Simulation summary

| crystal | space group | system | method | remark | result | experiment |
|---|---|---|---|---|---|---|
| GeTe (germanium telluride) | P63mc | gap: HSE06, wavelength: 589, thickness: 500 | an independent-particle absorption spectrum (r²SCAN, shifted to HSE06's gap) | - | theoretical height of the onset of absorption above the band gap 0.81 eV; refractive index at 589 nm 3.36; birefringence at 589 nm 0.648 | GeTe (distorted rock-salt, R3m): refractive index 6 (electronic part, low-frequency (long-wavelength) limit) |
| CsPrMgS3 | Cmcm | - | DFT-HSE06 | 4f levels left out | theoretical least direct gap 3.70 eV | - |
| LaNb3O6 | P6322 | - | r²SCANh | - | net moment 0.00 μB per atom | - |
| RbK3Hg4Sb4Te10Se2 | Pm | - | r²SCANh | - | net moment 0.00 μB per atom | - |
| CsGeCl3 | I-43m | carriers: holes | HSE06 with spin-orbit coupling where it matters, averaged at 300 K, over all directions | - | mean hole mass in HSE06 0.22 mₑ | - |
| KLi2Ba3Cu2Po2Te6 | Cmm2 | wavelength: 633, thickness: 10 | DFT-r2SCAN | - | redness a* 18; yellowness b* -9; chroma C* 20; share of sunlight that a flat surface absorbs 52 %; transmittance of daylight through a film 10 nm thick 82 %; width of the hyperbolic range of photon energy 1.62 eV | - |
| Bi2O(SeO4)2(001) surface | C2/m | - | DFT-r2SCAN | - | surface energy 0.29 J/m² | - |
| Cs2CaP2O6(11-20) surface | R-3m | - | r²SCAN+rVV10 | - | surface energy 0.82 J/m² | - |
| BiNiO3 (bismuth nickelate) | P212121 | - | r²SCAN+U | - | net moment 0.00 μB per atom | - |
| Cs3BaZrSbTe3 | P21/c | temperature: 300 | Boltzmann equation in PET-MAD, on a structure that the potential relaxed and DFT didn't | - | mean lattice thermal conductivity at 300 K by the Boltzmann equation in a learned potential 0.23 W/(m K); lattice thermal conductivity in its best direction at 300 K by the Boltzmann equation in a learned potential 0.25 W/(m K); lattice thermal conductivity in its worst direction at 300 K by the Boltzmann equation in a learned potential 0.21 W/(m K); ratio of the best direction's lattice thermal conductivity to the worst's at 300 K by the Boltzmann equation in a learned potential 1.18; mean lattice thermal conductivity with one isotope of each element at 300 K by the Boltzmann equation in a learned potential 0.23 W/(m K); mean width of the phonons, as a share of their frequency, at 300 K by the Boltzmann equation in a learned potential 4.94 % | - |
| KGaSb4 | Pnma | temperature: 600, bands: hse06, carriers: holes, doping: 19 | r²SCAN's bands fitted to HSE06's (with spin-orbit coupling) | - | band gap of the bands used, in HSE06 with spin-orbit coupling 0.71 eV | - |
| BaSr3Be4Si4(01-14) surface | P-3m1 | - | DFT-r2SCAN | - | work function 3.11 eV | - |
| KFePtO4 | P21/m | (001) surface | r²SCAN+U | - | ionization potential 1.79 eV | - |
| ordered PtSe0.2S0.8 | P42/m | temperature: 600, bands: hse06, carriers: holes, doping: 19 | phonons at Γ and the response to a field (r²SCAN) | - | static permittivity, as AMSET was given it 14.2; polar phonon's effective energy 15 meV | - |
| LaScTe2 | R-3m | (10-14) surface | DFT-r2SCAN | - | work function 3.05 eV | - |
| Ag2Zn2GeSiTe6 | P21 | - | DFT-r2SCAN | - | density 5.41 g/cm³; energy above competing phases 45 meV/atom; cohesive energy 2.79 eV/atom | - |
| TaNiAl(331) surface | F-43m | no spin | DFT-r2SCAN | may be polar | surface energy 2.64 J/m² | - |
| Yb2HfO4 | Pbam | - | DFT-r2SCAN | - | volume 13.1 Å³ per atom | - |
| CaRh2O4 | Pnma | - | DFT-HSE06 | - | theoretical least direct gap 2.77 eV | - |
| ordered CdTe0.75S0.25 | Pmm2 | - | r²SCAN's bands fitted to HSE06's (with spin-orbit coupling) | - | band gap of the bands used, in HSE06 with spin-orbit coupling 1.15 eV | - |
| RhTa5O14 | P-1 | - | r²SCAN+rVV10 | - | bulk modulus 161 GPa | - |
| Ga2GeO5 | P-1 | - | DFT-r2SCAN | - | shear modulus 85 GPa; Young's modulus 217 GPa | - |
| B5C2 | C2 | - | r²SCAN+rVV10 | - | energy of formation -0.06 eV per atom | - |
| SmNiBC | P4/nmm | - | DFT-r2SCAN | - | volume 12.7 Å³ per atom | - |